DFT results

AuIn (space group Fm-3m, cubic) by PBEsol (remark: doubtful) -> mean carrier speed at the Fermi energy 13.72 10⁵ m/s